DFT results

DFT-r2SCAN run on ZrGe2N4 in R-3m finished: V/N = 12.9 Å^3/atom